Simulation summary

[r2SCAN meta-GGA] Ba2Sr2Pd [P4/mmm], neutral H interstitial, 30-atom cell: largest atomic shift in the host crystal = 0.164 Å
[r2SCAN meta-GGA] Cu6InO8Cl [No. 225], neutral boron interstitial defect, 32-atom supercell: largest atomic shift in the host crystal = 0.224 Å
[r2SCAN+D3(BJ)] TaCl4 [No. 12], neutral tantalum interstitial, 40-atom supercell: largest atomic shift in the host crystal = 0.425 Å
[r2SCAN meta-GGA] alpha-K3NiO2, neutral nickel interstitial, 24-atom supercell: largest atomic shift in the host crystal = 2.003 Å
[r2SCAN meta-GGA] InAlS3 [No. 194], neutral indium interstitial, 30-atom supercell: largest atomic shift in the host crystal = 1.251 Å
[r2SCAN+D3(BJ)] Mo3VS5Se3 [P3m1], neutral Se interstitial, 36-atom cell: largest atomic shift in the host crystal = 1.668 Å
[r2SCAN meta-GGA] ordered Ba2SeI0.5Br0.5 [No. 10], neutral hydrogen interstitial defect, 32-atom supercell: largest atomic shift in the host crystal = 0.294 Å
[DFT (PBEsol)] VPd4Ni3Ge4 [No. 38], neutral vanadium interstitial, 36-atom supercell: largest atomic shift in the host crystal = 0.526 Å
[r2SCAN meta-GGA] natisite-type Na2TiGeO5, neutral missing titanium atom, 36-atom supercell: largest atomic shift in the host crystal = 0.634 Å
[r2SCAN meta-GGA] Tl2HgSiTe4 [No. 121], neutral hydrogen interstitial defect, 32-atom supercell: largest atomic shift in the host crystal = 0.948 Å
[DFT (PBEsol)] Na4UO5 [No. 87], neutral sodium interstitial, 40-atom supercell: largest atomic shift in the host crystal = 0.499 Å
[HSE06 hybrid DFT] VTaO4 [No. 12], neutral tantalum interstitial, 36-atom supercell: largest atomic shift in the host crystal = 0.786 Å
[DFT (PBEsol)] AuGa5Te8 [No. 111], neutral lithium interstitial defect, 28-atom supercell: largest atomic shift in the host crystal = 0.214 Å
[r2SCAN meta-GGA] LaTi2AlO6 [No. 26], neutral missing oxygen atom (site 3 of 4), 40-atom supercell: largest atomic shift in the host crystal = 0.086 Å
[r2SCAN meta-GGA] IrNi8 [I4/mmm], neutral H interstitial, 27-atom cell: largest atomic shift in the host crystal = 0.044 Å
[r2SCAN meta-GGA] Sc4CSb2 [No. 139], neutral hydrogen interstitial defect, 35-atom supercell: largest atomic shift in the host crystal = 0.245 Å